Computed values

Within r2SCAN+rVV10, a neutral Zn atom on In's site in unpassivated clean InP(110) surface (slab model with a 1.47 nm² lateral cell) is found to have a Bader charge of the Zn atom (in the top atomic layer) of 0.62 e, a Bader charge of the Zn atom (in the second atomic layer) of 0.67 e, a Bader charge of the Zn atom (in the third atomic layer) of 0.68 e, a Bader charge of the Zn atom (in the fourth atomic layer) of 0.69 e and a Bader charge of the Zn atom (in the sixth atomic layer) of 0.69 e. Within r2SCAN+rVV10, a top Zn atom (originally bonded to 4 F and 1 O) carrying 1 Me2amd (the surface has 1 F fewer; Me2amd = N,N'-dimethylacetamidinate) on fluorinated wurtzite ZnO (10-10) surface with an F coverage of 11.9 nm⁻² (periodic surface cell, 1.34 nm² in area) (remark: the surface is metastable, as it has a lower form) is found to have a q_Bader(Zn) of 1.37 e, a total ligand charge by Bader partitioning of -0.44 e, a distance the Zn atom is displaced outwards of 0.06 Å, a shortest zinc–surface bond length of 1.99 Å and a number of surface atoms still bonded to the Zn atom of 4. Within r2SCAN, interstitial Zn (Zn_i) in Si2CN4 (Aea2) is found to have a Bader charge of the Zn atom in charge state +2 of 1.26 e and a Bader charge of the Zn atom in charge state 0 of 0.15 e. Within r2SCAN, interstitial Zn in zinc-blende BP (F-43m) is found to have a Bader charge of the Zn atom in charge state +2 of 0.88 e and a Bader charge of the Zn atom in charge state +1 of 0.80 e.